DFT results

PET-MAD-S 1.6+D3(BJ) (machine-learned potential) predicts that a sheet of AlCl3 (-2% biaxial strain in its plane) (remark: without LO-TO splitting) has a top zone-centre optical mode of 503 cm⁻¹.

DFT (LDA) predicts that MoSiC2 (space group P63mc) has a lowest zone-center optical phonon frequency (negative if imaginary) of 76.96 cm⁻¹.